Formula, Space group, System, Functional, Remark, Result, lab value
strontium stannate, No. 127, "biaxial ε∥ = -0.8%, (001) plane", PBE, -, lattice constant a 5.699 Å; lattice constant c 4.204 Å; density 6.186 g/cm³; mean distance to the nearest neighbour 2.183 Å; shortest distance from Sr to its first shell of neighbours 2.617 Å; longest distance from Sr to its first shell of neighbours 2.849 Å, "unstrained SrSnO3 (perovskite, Pnma): density 6.434 g/cm³ (from unit-cell volume)"
hafnium orthosilicate, No. 141, +2.25% [100]/[001] shear strain, r2SCAN, -, lowest optical phonon at the zone centre (negative if imaginary) 144.2 cm⁻¹, -
Sr4Sb2O, No. 139, keeping the Ba4Sb2O lattice, MACE-MPA-0+D3(BJ) (machine-learned potential), -, lowest optical phonon at the zone centre (negative if imaginary) -34.76 cm⁻¹, -
GaAlN2, Pmn21, at 4 GPa, PBEsol, -, lattice constant a 3.127 Å; lattice constant b 5.412 Å; lattice constant c 5.058 Å; density 4.840 g/cm³; mean distance to the nearest neighbour 1.890 Å; shortest distance from N to its first shell of neighbours 1.874 Å, -
HfSSe, -, "free-standing 2D crystal, +2.4% in-plane biaxial strain", PW91, without LO-TO splitting, highest zone-center phonon 286 cm-1, -
PtAgPb, No. 74, -, LDA, -, density of states within about 0.2 eV of the Fermi level 0.646 states/eV per atom, -
Ga6N5P, P-6m2, -, SevenNet-l3i5 (machine-learned potential), doubtful: it includes the strain energy of another functional's geometry, formation energy 0.30 eV/atom, -
Mn2SeTe, -, free-standing 2D crystal, HSE06, -, largest spin moment on one atom 2.885 μB, -
NbWS2Se2, -, "free-standing 2D crystal, +1.5% in-plane biaxial strain", SevenNet-0 (machine-learned potential), -, "energy relative to the unstrained cell 5.184 meV/atom; mean in-plane stress, positive in tension 1.681 N/m", -
TaNbAsP, Imm2, -2.4% biaxial strain in the (100) plane, PBE, "doubtful: the k-mesh, or the interpolation on it, may be too coarse", density of states within about 0.2 eV of the Fermi level 0.136 states/eV per atom, -
Cd2FeClBr5, No. 156, keeping the Mg2FeClBr5 lattice, r2SCAN, -, density of states within about 0.2 eV of the Fermi level 0.314 states/eV per atom; spin polarisation near the Fermi level -100 %; largest spin moment on one atom 3.595 μB, -
NbW2C3, No. 156, P3m1 atomic arrangement with 17% mixed pairs, r2SCAN, -, volume 13.1 Å³/atom, -
K2AgCoF6, Fm-3m, +0.5% biaxial strain in the (001) plane, PBEsol, doubtful: the cell may not be fully relaxed, magnetic moment 0.34 μB/atom, -
ScAlO3, I4/mcm, -, PBE, -, formation energy -3.05 eV/atom, -
Ge8SSe4Te3, No. 6, -, rev-vdW-DF2, -, volume 25.0 Å³/atom, -
ScGaAl2O6, No. 146, +1.5% strain applied along the [0001] axis, PW91, doubtful, hole mass (harmonic mean over directions) 3.313 m_e, -
perovskite cesium cadmium fluoride, -, "biaxial ε∥ = -2.4%, (001) plane", PBEsol, -, "energy relative to the unstrained cell 8.811 meV/atom; mean in-plane stress, positive in tension -3.495 GPa", -
zirconium mononitride, No. 194, -, PBE, without LO-TO splitting, highest zone-center phonon 617 cm-1, -
BaPbSn2O6, P4/mmm, -, revPBE+D3, doubtful, hole mass (harmonic mean over directions) 1.545 m_e, -
BaSrCuO3, No. 44, "biaxial ε∥ = -1%, (001) plane", SevenNet-0+D3(BJ) (machine-learned potential), -, volume 15.7 Å³/atom, -
AlBN2, No. 187, -, GW (G0W0 from PBE), -, computed band gap 3.75 eV, -
InGa3P2As2, Pmm2, -, BLYP, -, hole mass (harmonic mean over directions) 0.119 m_e, -
Ba2ZrPbO6, P4/mmm, +1% biaxial strain in the (110) plane, PBE, -, "energy relative to the unstrained cell 2.372 meV/atom; mean in-plane stress, positive in tension 2.536 GPa", -
KScHf2O6, No. 38, keeping the KScTi2O6 lattice, TPSS, doubtful, electron effective mass 2.01 m_e, -